crystal  space group  method  remark  result
AlGeO3  No. 162  DFT-r2SCAN  -  directional harmonic mean hole mass ⟨1/m_h*⟩⁻¹ 0.686 m_0
SnB2O3F2  No. 157  r²SCAN+rVV10  -  directional harmonic mean hole mass ⟨1/m_h*⟩⁻¹ 1.530 m_0
LaIn2SbTe6  No. 6  SCAN+rVV10  doubtful  directional harmonic mean hole mass ⟨1/m_h*⟩⁻¹ 0.505 m_0
HgZn3Se3Te  No. 25  DFT-r2SCAN  -  directional harmonic mean hole mass ⟨1/m_h*⟩⁻¹ 0.197 m_0
CsRbLi4Cl6  C2/m  SCAN  -  directional harmonic mean hole mass ⟨1/m_h*⟩⁻¹ 1.214 m_0
KN3 (potassium azide)  No. 166  r²SCAN+D4  -  directional harmonic mean hole mass ⟨1/m_h*⟩⁻¹ 2.274 m_0
Ga3Al3P2As4  No. 156  DFT-PBEsol  -  directional harmonic mean hole mass ⟨1/m_h*⟩⁻¹ 0.209 m_0; G_H 42.51 GPa; E_VRH 107.3 GPa; C11 137.9 GPa; C12 50.34 GPa
LiBa2AgSb2  No. 187  DFT (LDA)  doubtful: the gap is so narrow that the bands may be inverted  directional harmonic mean hole mass ⟨1/m_h*⟩⁻¹ 0.100 m_0
Cd2SnSiAs4  No. 82  DFT-r2SCAN  -  directional harmonic mean hole mass ⟨1/m_h*⟩⁻¹ 0.117 m_0
Ca6SeTe3S2  C2  r²SCAN+D3(BJ)-ATM  -  directional harmonic mean hole mass ⟨1/m_h*⟩⁻¹ 0.399 m_0; ΔE_mix vs. C2/m Ca6SeTe5 and C2/m Ca6SeS5 44.44 meV per atom
Li2RbPSe2S2  No. 42  BLYP  -  directional harmonic mean hole mass ⟨1/m_h*⟩⁻¹ 1.568 m_0
RbKNaTaSe4  No. 82  DFT-r2SCAN  -  directional harmonic mean hole mass ⟨1/m_h*⟩⁻¹ 1.488 m_0; maximum phonon frequency at Γ (simulation cell) 273.9 cm⁻¹
KTlBa2Br6  No. 146  DFT-r2SCAN  -  directional harmonic mean hole mass ⟨1/m_h*⟩⁻¹ 8.035 m_0
Ba3Ga3Ge2SbO14  P321  DFT-r2SCAN  doubtful  directional harmonic mean hole mass ⟨1/m_h*⟩⁻¹ 5.963 m_0
RbKPtH2  No. 160  DFT-PBEsol  doubtful  directional harmonic mean hole mass ⟨1/m_h*⟩⁻¹ 8.821 m_0
W2SeS2Te  No. 8  r²SCAN+rVV10  -  directional harmonic mean hole mass ⟨1/m_h*⟩⁻¹ 1.842 m_0; maximum phonon frequency at Γ (simulation cell) 416.8 cm⁻¹; ΔE_mix vs. Imm2 W2S3Te and Imm2 W2Se3Te 5.652 meV per atom
ordered GaP0.8Sb0.2  No. 82  BEEF-vdW  -  directional harmonic mean hole mass ⟨1/m_h*⟩⁻¹ 0.199 m_0
Sr2BN2I  R-3m  DFT (LDA)  doubtful  directional harmonic mean hole mass ⟨1/m_h*⟩⁻¹ 3.242 m_0
In2BiSbS2  No. 8  vdW-DF3-opt1  doubtful  directional harmonic mean hole mass ⟨1/m_h*⟩⁻¹ 0.378 m_0
ordered SiSe0.5S1.5  No. 4  rVV10  -  directional harmonic mean hole mass ⟨1/m_h*⟩⁻¹ 2.012 m_0; G_H 9.02 GPa; E_VRH 23.40 GPa; maximum phonon frequency at Γ (simulation cell) 560.1 cm⁻¹; ΔE_mix vs. P21/c SiS2 and P21/c SiSe2 6.308 meV per atom; ν_H 0.297
Sc4AlN5  I4/m  r²SCAN+rVV10  -  directional harmonic mean hole mass ⟨1/m_h*⟩⁻¹ 0.386 m_0
Al2CS  No. 122  DFT-PBEsol  doubtful  directional harmonic mean hole mass ⟨1/m_h*⟩⁻¹ 0.487 m_0
Cs3AuC4N4  No. 161  DFT-PBEsol  doubtful  directional harmonic mean hole mass ⟨1/m_h*⟩⁻¹ 4.875 m_0
LiCuZnSnS2Se2  No. 1  DFT-r2SCAN  -  directional harmonic mean hole mass ⟨1/m_h*⟩⁻¹ 0.502 m_0; maximum phonon frequency at Γ (simulation cell) 398.4 cm⁻¹; ΔE_mix vs. C2 Cu2ZnSnS2Se2 and C2 Li2ZnSnS2Se2 1.907 meV per atom